Calculated properties

* ScZrGe2 (Amm2): r2SCAN+rVV10 net moment 0.00 μB per atom
* Ca7Ta16PoO48 (Fmm2): r2SCANh net moment 0.00 μB per atom
* TlLa15In15IrO48 (P1): r2SCANh energy of formation -2.68 eV per atom
* ZnHfO3 (R-3), (0001) surface: DFT (r2SCAN) surface energy 0.58 J/m²
* Pd8Ge (I4/mmm): DFT (r2SCAN) density 11.49 g/cm³, energy above competing phases 43 meV/atom, cohesive energy 4.23 eV/atom, states at Fermi level 1.17 per eV per atom
* CsTh2As3 (P-6m2): r2SCAN+rVV10 shear modulus 25 GPa, Young's modulus 64 GPa
* KSrCa3Co8GaGe7 (P4/nmm): hybrid DFT (HSE06) theoretical band gap 0.00 eV
* (3 1 0) Cu2NiSi surface (Cmce), ISPIN = 1: DFT (r2SCAN) surface energy 1.57 J/m²
* ScNbSi (Pnma): DFT (PBEsol) shear modulus 49 GPa, Young's modulus 129 GPa
* MoTcGe2Si2 (P21/c): DFT (r2SCAN) energy of formation -0.30 eV per atom
* GaAlSb2 (Pmn21): DFT (r2SCAN) electronic permittivity by r2SCAN 12.22
* EuMgHg10Se4S8 (P1): hybrid DFT (HSE06) theoretical band gap 0.33 eV
* Cs2TlBiSe3 (P213): r2SCAN+rVV10 shear modulus 7 GPa, Young's modulus 16 GPa
* K3VO4 (P213): hybrid DFT (HSE06) theoretical least direct gap 5.74 eV
* Cs2GaTaSe3S2 (C2): DFT (r2SCAN) electronic permittivity by r2SCAN 5.01
* Ba3Hf2O7 (I4/mmm): DFT (r2SCAN) electronic permittivity by r2SCAN 4.16
* CsZr8Ga2Si4As2 (Cmmm): DFT (r2SCAN) shear modulus 54 GPa, Young's modulus 135 GPa
* Pt2ZnAl (P4/mmm): DFT (r2SCAN) bulk modulus 205 GPa
* Cs2Zn2ZrSe4S (C2/m): DFT (r2SCAN) density 4.74 g/cm³, energy above competing phases 49 meV/atom, cohesive energy 3.62 eV/atom
* CsCu3O2 (P-3m1): r2SCAN+rVV10 density 4.88 g/cm³, energy above competing phases 6 meV/atom, cohesive energy 3.96 eV/atom
* LiRhAl2 (Cmme): DFT (r2SCAN) density 5.00 g/cm³, energy above competing phases 61 meV/atom, cohesive energy 4.23 eV/atom, states at Fermi level 0.09 per eV per atom
* (0 0 1) Bi10Cu11Sb2S23 surface (Pm): the study of adsorption in HSE06 (starting from r2SCAN's structures) adsorption energy of S by HSE06 -0.29 eV
* Mg7Be16N15 (C2/m): DFT (r2SCAN) volume 7.6 Å³ per atom
* Cr22VReO72 (Pm): r2SCAN+rVV10 net moment 0.00 μB per atom
* Hf8Zr8C12F9 (P-3m1): DFT (r2SCAN) shear modulus 85 GPa, Young's modulus 213 GPa
* Ni6Ag3Cd2In13 (Amm2): DFT (r2SCAN) shear modulus 37 GPa, Young's modulus 97 GPa
* (0 2 1) LiBiO3 surface (Pccn): DFT (r2SCAN) (remark: may be polar) surface energy 1.07 J/m²
* Ac2MgHfSe6 (P21/c): r2SCAN+rVV10 bulk modulus 65 GPa
* Mg2ZnO3 (Fddd): r2SCAN+rVV10 shear modulus 112 GPa, Young's modulus 277 GPa
* CoRh2 (P-6m2): DFT (r2SCAN) largest atomic moment 2.20 μB, magnetisation 0.00 T, size of the spin polarisation at Fermi level 0.00 %, lead of parallel spins over the best other order -18.3 meV per magnetic atom
* Sc2Zr3N4 (P-3m1): DFT (r2SCAN) (remark: the magnetic order is undecided) net moment 0.05 μB per atom
* MgZnAl2GeTe3 (Pc): HSE06 with spin-orbit coupling where it matters, at 300 K density-of-states mass of the holes in HSE06 0.58 mₑ